Computed values

tetragonal ordered Mg1.5Zn0.5ScAu in #115; optB86b-vdW; N(E) within ~0.2 eV of EF: 0.516 states/eV per atom